Calculated properties

Calculations on Al2ZnZr (P4/mmm, no. 123) with DFT-r2SCAN yield a shear modulus μ of 85.7 GPa and a Young's modulus of 205 GPa. With HSEsol, we obtain for Li3TaSe4 (I-43m) a cell volume per atom of 19.1 Å³/atom. With DFT-r2SCAN, we obtain for Zr4Bi4BaCs6O18 (P2/m, no. 10) a formation energy from the elements of -2.34 eV per atom. With r²SCAN+rVV10, we obtain for the (211) facet of TlAc3O (Pm-3m, no. 221) an electron work function of 2.82 eV. Calculations on GaCl2F (P-1, no. 2) with r²SCAN+rVV10 yield a shear modulus μ of 18 GPa and a Young's modulus of 43 GPa. With DD-RSH-CAM with spin-orbit coupling, we obtain for CdCa2As2 (Cmc21, no. 36) a calculated excess of the smallest direct bandgap over the fundamental bandgap at the DD-RSH-CAM level of 0.00 eV. Calculations on Mg3BN3 (P63/mmc) with r²SCAN+rVV10 yield a formation energy from the elements of -1.06 eV per atom. With r²SCAN+rVV10, we obtain for AuAc3SiSe7 (P63, no. 173) a formation energy from the elements of -1.71 eV per atom. With DFT-r2SCAN, we obtain for Ca4IrPd (C2/c) a D_calc of 4.66 g/cc, an energy relative to competing phases of 5 meV/atom, an E_coh of 3.72 eV per atom and a DOS at the Fermi level of 0.40 per eV per atom. With r²SCAN+rVV10, we obtain for GaZnMg2AgTe5 (C2221, no. 20) a cell volume per atom of 31.0 Å³/atom. With DFT-r2SCAN, we obtain for AlW2B2 (P4/mbm, no. 127) a cell volume per atom of 10.8 Å³/atom. Calculations on RbScAl4CSe6 (F-43m) with r²SCAN+rVV10 yield a shear modulus μ of 37 GPa and a Young's modulus of 96 GPa. Calculations on Al2SrTe4 (Fddd, no. 70) with the study of doping limits (r²SCAN+rVV10, against HSE06's band edges) yield a p-type Fermi-level pinning energy above the valence-band maximum of 0.01 eV, a depth of the n-type pinning level below the bottom of the conduction band of 0.32 eV and a max(n-type doping limit below CBM, p-type doping limit above VBM) of 0.32 eV. Calculations on SrO2 (I4/mmm, no. 139) with r²SCAN+rVV10 yield an incompressibility of 92 GPa. Calculations on PaNaSb2 (R-3m, no. 166) with r²SCAN+rVV10 yield a magnetic moment per atom of 0.00 Bohr magnetons per atom. With DFT-r2SCAN, we obtain for LiNi5Sn3 (Cmcm) an incompressibility of 134 GPa. Calculations on Zr4CsN5 (R-3m, no. 166) with r²SCAN+rVV10 yield a cell volume per atom of 14.1 Å³/atom. Calculations on a neutral O vacancy in SnNb3O6 (P63) (O-rich) with DFT-r2SCAN yield a formation enthalpy of 5.14 eV. Calculations on ZnPbCs2O4 (Pca21, no. 29) (NM calculation) with DFT-r2SCAN yield a D_calc of 6.15 g/cc and an E_coh of 3.50 eV per atom. Calculations on the (116) facet of Zn3Pt (I4/mmm, no. 139) with DFT-r2SCAN yield a surface formation energy of 1.05 J m⁻². With DFT-HSE06, we obtain for CuGeTeO6 (C2, no. 5) a calculated energy gap of 3.63 eV. With r²SCAN+U, we obtain for the (1-11) facet of Tl2Ba5Mn5S12O48 (P1, no. 1) (remark: may be polar) a surface formation energy of 0.50 J m⁻². With DFT-r2SCAN, we obtain for In8Ag2As7Te3 (Cm, no. 8) a cell volume per atom of 29.9 Å³/atom. Calculations on Al4Cu4Si7Se10S8 (P1, no. 1) with DFT-r2SCAN yield a formation energy from the elements of -0.68 eV per atom.